Simulation summary

With r2SCAN+rVV10, we obtain for the band of the antisymmetric Hf-O stretch of O bonded to three Hf and Mo (mixed with the symmetric Mo-F stretch of F bonded to Hf and Mo; the 2nd highest in wavenumber of 3 such; one mode per cell) at the reacting site after the step O-MoF5* + H2O → O-MoF4(OH)* + HF (earlier: MoF6 binds at O-H and loses F as HF) on hydroxyl-terminated monoclinic HfO2(-111) with 2.3 terminal and 2.3 bridged OH per nm² (computational cell 1.3 nm² in area) (remark: not checked against measurements; other bonds also changed, which the equation doesn't show; the product may have lower forms) an infrared intensity (per cell, field normal to the surface) of 1.7 km/mol. Calculations on the band of the antisymmetric Co-C stretch of CH bonded to two C and Co (2 modes per cell) at the reacting site after the step CoCp(CO)2 → Co(C5H5)(CO)* + CO* on bare iridium (111) substrate (computational cell 1.0 nm² in area) with rev-vdW-DF2 (remark: not checked against measurements; the product may have lower forms) yield an infrared intensity (per cell, field normal to the surface) of 1.0 km/mol. Calculations on the band of the Al-F stretch of F bonded to Al (one mode per cell) at the reacting site after the step MoF6 → MoF5* + F* on bare α-Al2O3(0001) slab (computational cell 1.4 nm² in area) with PBEsol (remark: not checked against measurements; the product may have lower forms) yield an infrared intensity (per cell, field normal to the surface) of 83 km/mol. With PBEsol, we obtain for the band of the twist of SiH2 bonded to two O (mixed with the bend of OH bonded to two Zn; one mode per cell) at the reacting site after the step O-H* + O-SiH3* → (O)2SiH2* + H2 (earlier: SiH3(NiPr2) binds at O-H and loses NiPr2 as HNiPr2) on a-InGaZnO4 terminated by OH at an areal density of 6.9 nm⁻² (computational cell 1.2 nm² in area) (remark: not checked against measurements; one small patch, and a learned potential made the glass; the product may have lower forms; rough, from few k-points) an infrared intensity (per cell, summed over both in-plane directions) of 23 km/mol. Calculations on the band of the umbrella of CH3 bonded to C (4 modes per cell) at the reacting site after the step SiH3(NiPr2) → SiH3* + NiPr2* on bare Mo(110) (1.1 nm² cell) with rev-vdW-DF2 (remark: not checked against measurements; the product may have lower forms) yield an infrared intensity (per cell, field normal to the surface) of 3.6 km/mol. Calculations on the band of the C-H stretch of CH2 bonded to C and N (the lower in wavenumber of 2 such; one mode per cell) at the reacting site before the step O-Hf(NEtMe)(OH)2* + H2O → O-Hf(OH)3* + HNEtMe (earlier: Hf(NEtMe)4 binds at O-H and loses NEtMe as HNEtMe, then H2O replaces the grafted group's NEtMe with OH, releasing HNEtMe (twice)) on (101)-oriented alpha-cristobalite SiO2 with 4.9 Q3 Si-OH surface sites per nm² (computational cell 1.6 nm² in area) with r2SCAN+rVV10 (remark: not checked against measurements) yield an infrared intensity (per cell, field normal to the surface) of 80 km/mol. Calculations on the band of the symmetric Co-Mo stretch of Mo bonded to Cl, four Co and two O (mixed with the motion of the slab's own bonds; one mode per cell) at the reacting site after the step MoO2Cl2 → MoO2Cl* + Cl* on bare cobalt (0001) substrate (computational cell 0.8 nm² in area) with r2SCAN+rVV10 (remark: not checked against measurements; the product may have lower forms; less sure, as it couples to atoms that were held) yield an infrared intensity (per cell, field normal to the surface) of 0.5 km/mol. With r2SCAN+rVV10, we obtain for the band of the antisymmetric C-H stretch of CH2 bonded to C and N (mixed with the C-H stretch of CH3 bonded to N; 2 modes per cell) at the reacting site after the step N-Hf(NH2)(NEtMe)2* + NH3 → N-Hf(NH2)2(NEtMe)* + HNEtMe (earlier: Hf(NEtMe)4 binds at N-H and loses NEtMe as HNEtMe, then NH3 replaces the grafted group's NEtMe with NH2, releasing HNEtMe) on β-Si3N4(0001) covered with NH2 (6.0 nm⁻²) and NH (6.0 nm⁻²) (computational cell 1.5 nm² in area) (remark: not checked against measurements; the product may have lower forms) an infrared intensity (per cell, field normal to the surface) of 53 km/mol. Calculations on the band of the bend of CH bonded to two C and Ru (mixed with the C-C stretch of CH bonded to two C and Ru; the 3rd highest in wavenumber of 6 such; 2 modes per cell) at the reacting site after the step RuCp2 → Ru(C5H5)* + C5H5* on bare tantalum (110) substrate (computational cell 1.2 nm² in area) with PBEsol (remark: not checked against measurements; the product may have lower forms) yield an infrared intensity (per cell, field normal to the surface) of 0.1 km/mol. With PBEsol, we obtain for the band of the bend of CH bonded to two C (mixed with the C-C stretch of CH bonded to two C; the highest in wavenumber of 7 such; one mode per cell) at the reacting site after the step Si-H* + CoCp2 → Si-C5H5* + CoH(C5H5) on Si(100)-(2×1), with one H on each dimer atom (1.2 nm² cell) (remark: not checked against measurements; the product may have lower forms; rough, from few k-points) an infrared intensity (per cell, summed over both in-plane directions) of 4.6 km/mol. With r2SCAN+rVV10, we obtain for the band of the bend of GeH bonded to three Si (2 modes per cell) on Si0.5Ge0.5(100)-(2×1), with one H on each dimer atom (1.2 nm² cell) (remark: not checked against measurements; one random arrangement of the alloy) an infrared intensity (per cell, field normal to the surface) of 0.2 km/mol. With PBEsol, we obtain for the band of the antisymmetric Si-Cl stretch of Cl bonded to Si (mixed with the bend of GeH bonded to three Ge; 2 modes per cell) at the reacting site after the step SiH2Cl2(g) → SiHCl2* + H* (at the two atoms of one dimer (bare Ge and bare Ge)) on bare germanium (001) surface with a 2×1 reconstruction (computational cell 2.6 nm² in area) (remark: not checked against measurements; the product may have lower forms) an infrared intensity (per cell, field normal to the surface) of 0.0 km/mol. Calculations on the band of the C-C stretch of CH3 bonded to C (2 modes per cell) at the reacting site after the step ZnEt2 → ZnEt* + Et* on bare ruthenium (0001) substrate (computational cell 1.0 nm² in area) with r2SCAN+rVV10 (remark: not checked against measurements; the product may have lower forms) yield an infrared intensity (per cell, field normal to the surface) of 2.0 km/mol. Calculations on the band of the symmetric Rh-C stretch of C bonded to O and three Rh (mixed with the skeletal bend at Rh bonded to C and 9 Rh; motion of the slab's own bonds; one mode per cell) at the reacting site after the step CoCp(CO)2 → Co(C5H5)(CO)* + CO* on bare rhodium (111) substrate (computational cell 1.0 nm² in area) with rev-vdW-DF2 (remark: not checked against measurements; the product may have lower forms) yield an infrared intensity (per cell, field normal to the surface) of 0.0 km/mol. With PBEsol, we obtain for the band of the antisymmetric C-H stretch of CH2 bonded to C and S (mixed with the antisymmetric C-H stretch of CH3 bonded to C; one mode per cell) at the reacting site after the step EtSH → SEt* + H* (EtSH dissociates at a bond to H) on bare tungsten (110) substrate (computational cell 1.1 nm² in area) (remark: not checked against measurements; the product may have lower forms) an infrared intensity (per cell, field normal to the surface) of 0.2 km/mol. Calculations on the band of the antisymmetric C-H stretch of CH3 bonded to Si (6 modes per cell) at the reacting site after the step SiMe3(NMe2) → SiMe3* + NMe2* on bare (110) surface of InP (computational cell 1.5 nm² in area) with r2SCAN+rVV10 (remark: not checked against measurements; the product may have lower forms) yield an infrared intensity (per cell, field normal to the surface) of 13 km/mol. With r2SCAN+rVV10, we obtain for the band of the skeletal bend at N bonded to two C and two Zr (mixed with the antisymmetric Zr-N stretch of N bonded to two C and two Zr; skeletal bend at Zr bonded to N and six O; the lower in wavenumber of 2 such; one mode per cell) at the reacting site after the step SiMe3(NMe2) → SiMe3* + NMe2* on bare (-111) surface of monoclinic ZrO2 (computational cell 1.3 nm² in area) (remark: not checked against measurements; the product may have lower forms; less sure, as it couples to atoms that were held) an infrared intensity (per cell, field normal to the surface) of 9.5 km/mol.